Simulation summary

a-Si₃N₄ slab terminated by NH₂ (4.3 nm⁻²) and NH (4.3 nm⁻²), reaction Mo(CO)6 → Mo(CO)5* + CO at a full inhibitor layer of HCOOH (bound by HCOOH + NH2* → CHO2* + NH3; 4.3 per nm²), less one molecule per cell,, 1.16 nm² surface unit cell, gas-phase pressure of 10 Pa by transition-state theory on HSE06-D3(BJ)//r2SCAN+rVV10 (remark: not checked against measurements; its edge-sharing tetrahedra may be unusually reactive; one patch of a glass that a learned potential made; the slab has a lower form; with estimated vibrations) => lg(k/s⁻¹) for the reaction starting from the adsorbed state, 250 °C 0.1
amorphous Al2O3 with 7.2 OH per nm², reaction O-[C3H9Si]* + GaMe3 → O-GaMe2* + [C3H9Si]Me (GaMe3 = trimethylgallium) at a full inhibitor layer of (dimethylamino)trimethylsilane (bound by SiMe3(NMe2) + H* → SiC3H9* + C2H7N; 2.7 per nm²), less one molecule per cell,, 1.11 nm² cell, gas at 10 Pa by transition-state theory on optB88-vdW//r2SCAN+rVV10 (remark: not checked against measurements; an unconfirmed saddle; one patch of a glass that a learned potential made; the slab has a lower form; with estimated vibrations) => lg(k/s⁻¹) for the reaction starting from the adsorbed state, 250 °C -9.1
a-SiO₂ slab with 4.1 surface OH per nm², reaction [C6H4N3]* + Ru(EtCp)2 → EtCp* + [C6H4N3]Ru(EtCp) (Ru(EtCp)2 = bis(ethylcyclopentadienyl)ruthenium) at a full inhibitor layer of benzotriazole (bound by benzotriazole + OH* → C6H4N3* + H2O; 2.1 per nm²), 1.45 nm² surface unit cell, gas-phase pressure of 10 Pa by transition-state theory on rev-vdW-DF2//r2SCAN+rVV10 (remark: not checked against measurements; a higher saddle may lie on the way; from a constrained structure, not a true saddle; one patch of a glass that a learned potential made; the slab has a lower form; with estimated vibrations) => lg(k/s⁻¹) for the reaction starting from the adsorbed state, 250 °C -31.3